DFT results

crystal & space group & case & theory & remark & result \\
\hline
dihafnium silicide & #140 & Cu at the Hf position (CuHf), 6.25% Cu substitution & r2SCAN & - & density of states within about 0.4 eV of the Fermi level 0.542 states/eV per atom \\
intermetallic V$_{3}$W & #225 & - & LDA & - & density of states within about 0.4 eV of the Fermi level 1.364 states/eV per atom \\
scandium chromium telluride Sc$_{6}$CrTe$_{2}$ & #189 & S at the Te position (STe), 1 out of 6 & HSE06 & - & density of states within about 0.4 eV of the Fermi level 0.549 states/eV per atom \\
intermetallic MgPd$_{2}$Cu & #123 & Zn at the Pd position (ZnPd), 1 out of 16 & PBEsol & - & density of states within about 0.4 eV of the Fermi level 0.327 states/eV per atom \\
silver copper bismuth oxide AgCuBiO$_{4}$ & #74 & neutral Bi-on-Cu antisite (BiCu), 28-atom host supercell & HSE06 & - & density of states within about 0.4 eV of the Fermi level 0.092 states/eV per atom; spin polarisation near the Fermi level 8.17 %; net spin moment of the cell 3.39 μB; largest spin moment on one atom 0.726 μB \\
intermetallic Au$_{5}$AgZn$_{4}$ & #123 & Sn at the Zn position (SnZn) (8-fold site), 1 out of 16 & r2SCAN & - & density of states within about 0.4 eV of the Fermi level 0.248 states/eV per atom \\
calcium tin antimonide Ca$_{5}$Sn$_{2}$Sb & #140 & neutral O at an interstitial site (O$_\text{i}$), 32-atom host supercell & r2SCAN & - & density of states within about 0.4 eV of the Fermi level 0.247 states/eV per atom \\
intermetallic Mg$_{3}$IrAu$_{2}$ & #123 & Cd at the Mg position (CdMg) (next to 4 Au, 4 Ir and 6 Mg), 1 out of 12 & BEEF-vdW & - & density of states within about 0.4 eV of the Fermi level 0.312 states/eV per atom \\
intermetallic CaPd$_{2}$Sn & #33 & - & LDA & - & density of states within about 0.4 eV of the Fermi level 0.461 states/eV per atom \\
Ba4Cu3O6Se & Im-3m & neutral Ar interstitial, 28-atom cell & r2SCAN-L & - & density of states within about 0.4 eV of the Fermi level 0.182 states/eV per atom \\
intermetallic Pt$_{5}$Pd$_{3}$ & #166 & Ni at the Pd position (NiPd), 1 out of 12 & r2SCAN & - & density of states within about 0.4 eV of the Fermi level 1.350 states/eV per atom; spin polarisation near the Fermi level -14.44 %; largest spin moment on one atom 1.292 μB \\
Ga4AlBN4BiSb & Cm & - & r2SCAN & - & density of states within about 0.4 eV of the Fermi level 0.214 states/eV per atom \\
intermetallic Zr$_{2}$PdCu$_{3}$In$_{2}$ & #115 & - & HSEsol & - & density of states within about 0.4 eV of the Fermi level 0.214 states/eV per atom \\
indium mercury telluride In$_{2}$HgTe$_{2}$ & #2 & - & PBEsol & - & density of states within about 0.4 eV of the Fermi level 0.357 states/eV per atom \\
V2CrCo & P4/mmm & Cu substituting for Co, 1 in 8 & r2SCAN & doubtful & density of states within about 0.4 eV of the Fermi level 0.800 states/eV per atom; spin polarisation near the Fermi level 50.81 %; net spin moment of the cell 8.062 μB; largest spin moment on one atom 1.316 μB \\
barium arsenide Ba$_{2}$As & #225 & - & SOGGA & - & density of states within about 0.4 eV of the Fermi level 0.779 states/eV per atom \\
lanthanum zinc tin germanide La$_{2}$Zn$_{4}$SnGe$_{3}$ & #115 & neutral Sn-on-Ge antisite (SnGe) (4-fold site), 30-atom host supercell & HISS & - & density of states within about 0.4 eV of the Fermi level 0.298 states/eV per atom \\
hexagonal VWTa2S8 & P-6m2 & Nb dopant on a Ta site, 1 out of 6 & r2SCAN+D3(BJ) & - & density of states within about 0.4 eV of the Fermi level 0.303 states/eV per atom; largest spin moment on one atom 1.003 μB \\
TiMo$_{3}$S$_{2}$Se$_{6}$ & #8 & - & r2SCAN+D3(BJ)-ATM & - & density of states within about 0.4 eV of the Fermi level 0.294 states/eV per atom \\
tungsten titanium molybdenum telluride W$_{2}$TiMoTe$_{8}$ & #156 & neutral W monovacancy (VW) (site 2 of 2), 36-atom host supercell & rev-vdW-DF2 & - & density of states within about 0.4 eV of the Fermi level 0.516 states/eV per atom \\
intermetallic Y$_{9}$Cu$_{2}$Pd$_{22}$Au$_{3}$ & #1 & well-separated dopants & PBEsol & - & density of states within about 0.4 eV of the Fermi level 0.451 states/eV per atom; interaction energy of the pair (negative for attraction) 0.040 eV \\
Hf$_{3}$Ta$_{2}$S$_{3}$Se$_{7}$ & #156 & I at the Se position (ISe) (site 4 of 7), 1 out of 21 & HSE06+D3(BJ) & - & density of states within about 0.4 eV of the Fermi level 0.292 states/eV per atom \\
hexagonal CuNi3CaB & P6/mmm & Mn dopant on a Cu site, 1 out of 6 & HSE06 & - & density of states within about 0.4 eV of the Fermi level 0.253 states/eV per atom; spin polarisation near the Fermi level -0.96 %; net spin moment of the cell 4.616 μB; largest spin moment on one atom 4.278 μB \\
tantalum titanium tin sulfide TaTi$_{2}$SnS$_{8}$ & #12 & neutral S monovacancy (VS) (site 2 of 4), 24-atom host supercell & TM & - & density of states within about 0.4 eV of the Fermi level 0.563 states/eV per atom \\
niobium gold carbide Nb$_{2}$AuC & #166 & neutral Au monovacancy (VAu), 28-atom host supercell & HSE06 & - & density of states within about 0.4 eV of the Fermi level 0.424 states/eV per atom \\
MoPt2 & Cmcm & W substituting for Mo, 1 in 12 & LDA & - & density of states within about 0.4 eV of the Fermi level 0.587 states/eV per atom \\
SnSeTe & #62 & - & r2SCAN & - & density of states within about 0.4 eV of the Fermi level 0.239 states/eV per atom \\
Sc3Rh2In3 & P-62m & Al substituting for In, 1 in 9 & PBEsol & - & density of states within about 0.4 eV of the Fermi level 0.626 states/eV per atom \\
lanthanum cobalt germanide La$_{3}$Co$_{2}$Ge$_{4}$ & #12 & Si at the Ge position (SiGe) (3-fold site), 1 out of 12 & LDA & - & density of states within about 0.4 eV of the Fermi level 0.663 states/eV per atom \\
intermetallic AgSnBi & #166 & neutral Sn monovacancy (VSn), 24-atom host supercell & optB88-vdW & - & density of states within about 0.4 eV of the Fermi level 0.310 states/eV per atom \\
pentavanadium octasulfide & #12 & Lu at the vanadium position (Lu$_\text{V}$) (site 3 of 3), 1 out of 10 & r2SCAN & - & density of states within about 0.4 eV of the Fermi level 0.405 states/eV per atom; spin polarisation near the Fermi level 95.83 %; net spin moment of the cell 16 μB; largest spin moment on one atom 1.984 μB \\
intermetallic Y$_{4}$Zn$_{3}$Al & #166 & Mg at the Zn position (MgZn) (site 2 of 2), 8.33% Mg substitution & r2SCAN & - & density of states within about 0.4 eV of the Fermi level 0.694 states/eV per atom \\